| Compound | System | Method | Remark | Switching barrier [meV per 10-atom cell] |
|---|---|---|---|---|
| single-layer CuInP2S6 with the CuInP2S6 structure | at -1% biaxial strain, uniform polarization reversal at fixed lattice | PBEsol | not checked against measurements | 196.70 |